First-principles data

## VW6MnZn8Al16 [Pm], (001) surface
RPBE results
H adsorption energy (RPBE): -0.40 eV

## K₁₀Cd₅OTe₉ [C2/m], (001) surface plane
RPBE results
remark: relaxed again to a b axis 6% longer than its try's
H adsorption energy (RPBE): -0.48 eV

## Ir₆ZnAl₅ [P3̄m1], (112̄0) surface plane
RPBE results
H adsorption energy (RPBE): -0.61 eV
OH adsorption energy (RPBE): -0.20 eV
RPBE-calculated ΔE_ads(H) − ΔE_ads(OH): -0.41 eV

## Ni2Ga2Al [P-3m1], slab: large
RPBE results
remark: −0.24 eV and −0.25 eV on other faces
H adsorption energy (RPBE): 0.06 eV

## Ni₅AlTe₂ [I4/mmm], (001) surface plane
RPBE results
H adsorption energy (RPBE): -0.18 eV

## Nb₄MoGe₅Sb₅ [P4/nmm], (001) surface plane
RPBE results
H adsorption energy (RPBE): 0.02 eV
CH₃ adsorption energy (RPBE): 0.92 eV
RPBE-calculated ΔE_ads(H) − ΔE_ads(CH₃): -0.90 eV

## Li₇NiSn₃ [R3m], (0001) surface plane
RPBE results
H adsorption energy (RPBE): -0.12 eV

## Mn₂AgAl [P4/mmm], (001) surface plane, slab: large
RPBE results
H adsorption energy (RPBE): -0.39 eV
N adsorption energy (RPBE): -1.62 eV
RPBE adsorption energy difference E_ads(H) − E_ads(N): 1.22 eV

## famatinite Cu₃SbS₄, (102) surface plane
RPBE results
H adsorption energy (RPBE): -0.49 eV

## Ti₄Pt₁₅Bi [R3̄m], (0001) surface plane, slab: large
RPBE results
H adsorption energy (RPBE): -0.18 eV
CO adsorption energy (RPBE): -1.06 eV
RPBE-calculated ΔE_ads(H) − ΔE_ads(CO): 0.87 eV

## YNiSn₃ [Cmmm], (131) surface plane
RPBE results
H adsorption energy (RPBE): -0.23 eV
CH₃ adsorption energy (RPBE): 0.78 eV
RPBE-calculated ΔE_ads(H) − ΔE_ads(CH₃): -1.01 eV

## Mo2N [I41/amd], (100) surface, slab: large
RPBE results
H adsorption energy (RPBE): -0.62 eV
N adsorption energy (RPBE): -1.44 eV
RPBE adsorption energy difference E_ads(H) − E_ads(N): 0.82 eV

## γ-Nb4N3 [I4/mmm], (100) surface
RPBE results
H adsorption energy (RPBE): -0.47 eV

## ScHfN₂ [P6₃/mmc], (101̄0) surface plane
RPBE results
H adsorption energy (RPBE): -0.71 eV
S adsorption energy (RPBE): -2.46 eV
RPBE adsorption energy difference E_ads(H) − E_ads(S): 1.75 eV

## Zn2SnSiAs4 [I-42m], (001) surface
RPBE results
remark: relaxed again to a volume 11% larger than its try's
H adsorption energy (RPBE): 1.08 eV

## Ba₂₁OSe₆S₈F₁₂ [P31m], (21̄1̄4) surface plane
RPBE results
H adsorption energy (RPBE): 0.10 eV

## ZrSnGe [Cmcm], (010) surface plane
RPBE results
H adsorption energy (RPBE): 0.11 eV

## V₁₈Si₁₈As₁₇Te [Cmm2], (001) surface plane, slab: large
RPBE results
H adsorption energy (RPBE): 0.08 eV
OH adsorption energy (RPBE): 0.41 eV
RPBE-calculated ΔE_ads(H) − ΔE_ads(OH): -0.33 eV

## Ni₃Be₂ [P4/mmm], (001) surface plane
RPBE results
H adsorption energy (RPBE): -0.46 eV
OH adsorption energy (RPBE): -0.20 eV
RPBE-calculated ΔE_ads(H) − ΔE_ads(OH): -0.25 eV

## Ni₃In₂Sn [Pmma], (010) surface plane
RPBE results
H adsorption energy (RPBE): -0.67 eV
Cl adsorption energy (RPBE): -0.95 eV
RPBE adsorption energy difference E_ads(H) − E_ads(Cl): 0.28 eV

## CoPt [P4/nmm], (001) surface plane, slab: large
RPBE results
H adsorption energy (RPBE): -0.30 eV
CO adsorption energy (RPBE): -1.32 eV
RPBE-calculated ΔE_ads(H) − ΔE_ads(CO): 1.02 eV

## ScMg2Ni [Pmmm], (010) surface
RPBE results
H adsorption energy (RPBE): -0.12 eV
CO adsorption energy (RPBE): -0.39 eV
RPBE-calculated ΔE_ads(H) − ΔE_ads(CO): 0.28 eV

## Chevrel-phase MgMo₃Se₄ [P1̄], (100) surface plane
RPBE results
remark: relaxed again to a volume 8% larger than its try's
H adsorption energy (RPBE): 0.76 eV

## NiBi₃ [Pnma], (001) surface plane, slab: large
RPBE results
H adsorption energy (RPBE): 0.72 eV

## Cu₁₃BeO [P3̄m1], (0001) surface plane, slab: large
RPBE results
H adsorption energy (RPBE): -0.06 eV

## TaWCoSn [I4/mmm], (110) surface plane, slab: large
RPBE results
H adsorption energy (RPBE): -0.69 eV

## NbMo₂O₈ [Cm], (001) surface plane, slab: large
RPBE results
remark: relaxed again to a c axis 10% longer than its try's
H adsorption energy (RPBE): -0.29 eV

## Ir₄Zn₃Ga [Im3̄m], (110) surface plane
RPBE results
H adsorption energy (RPBE): -0.55 eV
OH adsorption energy (RPBE): 0.47 eV
RPBE-calculated ΔE_ads(H) − ΔE_ads(OH): -1.02 eV

## MgCrTi2N4 [I-4m2], (100) surface, slab: large
RPBE results
H adsorption energy (RPBE): 0.03 eV
OH adsorption energy (RPBE): -0.37 eV
RPBE-calculated ΔE_ads(H) − ΔE_ads(OH): 0.40 eV

## Ni4Cu4Al [I4/mmm], (301) surface
RPBE results
H adsorption energy (RPBE): -0.45 eV
OH adsorption energy (RPBE): -0.20 eV
RPBE-calculated ΔE_ads(H) − ΔE_ads(OH): -0.25 eV

## Ni₄Hg₂Ga₃ [I4/mmm], (001) surface plane, slab: large
RPBE results
H adsorption energy (RPBE): 0.56 eV

## Lu₅Se₆S₂ [P4₃32], (100) surface plane
RPBE results
remark: relaxed again to a volume 9% larger than its try's
H adsorption energy (RPBE): 0.15 eV
OH adsorption energy (RPBE): -0.04 eV
RPBE-calculated ΔE_ads(H) − ΔE_ads(OH): 0.19 eV